Computed values

Calculations on Tl2MnCl2Br4(1 0 1) surface in I4/mmm (t_film = 17.1 Å) with hybrid DFT (HSE06) yield an electron affinity of 6.06 eV. Calculations on nitrogen-site carbon (next to 6 Mo) in TiMoAlN in P-3m1 (substitution level 1/8) with DFT (PBEsol) yield a density of states within about 0.4 eV of the Fermi level of 0.532 states/eV per atom. Calculations on Sc4Sb3S in Cmmm with hybrid DFT (HSE06) yield a calculated band gap of 0.00 eV. With DFT-LDA, we obtain for Mg4Au5Al(1 1 0) surface in P4/mmm (t_film = 9.2 Å) (remark: doubtful: it includes the strain energy of another functional's geometry) a surface energy of 1.25 J/m2. Calculations on a neutral gold antisite on the rubidium site in RbK3Au2P2 in Pm (32-atom supercell, referenced to the pure elements) with r²SCAN+D3(BJ) yield a formation energy of 0.85 eV. With r²SCAN+D3(BJ), we obtain for a neutral tellurium monovacancy in Ti3Te2 in I4/mmm (45-atom supercell) a mean outward shift of the defect site's first shell of neighbours of -0.019 Å and a largest shift of a host atom of 0.114 Å. With GAM, we obtain for Mg4CuIn(0 1 0) surface in C2/c (t_film = 12.4 Å) a density of states within about 0.2 eV of the Fermi level of 0.416 states/eV per atom. With PBEsol+D3(BJ), we obtain for a neutral selenium antisite on the phosphorus site in SrLaPSe in R3m (28-atom supercell) a calculated widest gap near the Fermi level of 0.932 eV and a calculated gap between filled and empty levels of 0.000 eV. With hybrid DFT (HSE06), we obtain for the (100) surface of V2RhGa in I4/mmm (8.2 Å film) (remark: doubtful: it includes the strain energy of another functional's geometry) a surface energy of 2.45 J/m2. Calculations on a neutral Y vacancy (site 1 of 2) in Y2Sc3InN6 in Pm (24-atom cell) with DFT-LDA (remark: doubtful: the moment doesn't fit the electron count, so bands are partly filled on this k-mesh) yield a net spin moment of the cell of 0.582 μB and a largest spin moment on one atom of 0.145 μB. With hybrid DFT (HSE06), we obtain for CsLiTlBi(11-20) surface in R3m (t_film = 9.8 Å) an electron affinity of 2.42 eV. Calculations on a neutral platinum antisite on the palladium site in FePtPdNi5 in Pmmm (32-atom supercell) with DFT (r2SCAN) yield a mean outward shift of the defect site's first shell of neighbours of -0.002 Å and a largest shift of a host atom of 0.012 Å. With WC, we obtain for a neutral phosphorus monovacancy (site 8 of 8) in Ta3W2Mo3P8 in Pm (32-atom supercell, referenced to the pure elements) (remark: doubtful: it includes the strain energy of another functional's geometry) a formation energy of 3.84 eV. With r²SCAN+SOC, we obtain for the (110) surface of NbMnFeAl in F-43m (4.2 Å film) (remark: doubtful: it includes the strain energy of another functional's geometry) a surface energy of 1.82 J/m2. With vdW-DF2, we obtain for the (001) surface of Au5Ag6Cu in Immm (12.0 Å film) (remark: doubtful: it includes the strain energy of another functional's geometry) a surface energy of 0.46 J/m2. With DFT-LDA, we obtain for CuMnBiSe3(1 0 0) surface in P21/m (t_film = 15.1 Å) (remark: not the ground state) a calculated band gap of 0.00 eV.